Simulation summary

## bare W(100), one impact of a neutral 15 eV He atom, incident along the normal, on a line that passes 1.86 Å from W at the top and 1.91 Å from W at the top, slab at 0 K
r²SCAN molecular dynamics results
remark: one trajectory, not a mean
max. He depth relative to the highest host atom (positive below, negative above): 3.28 Å
minimum projectile–W separation during the impact: 1.17 Å
maximum W recoil energy in the slab: 1.27 eV